Computed values

| formula | symmetry | functional | remark | mixing energy relative to NiFe and NiMn in the P4/mmm structure [meV per atom] |
|---|---|---|---|---|
| Ni2MnFe | P4/mmm | mBEEF | doubtful: it includes the strain energy of another functional's geometry | 155.0 |
| Ni4MnFe3 | I4/mmm | LDA | doubtful: the cell and its end members may not have kept one structure | -17.62 |